Simulation summary

compound  symmetry  method  theoretical band gap [eV]
In2Tc2O7  Fd-3m  HSE06  1.7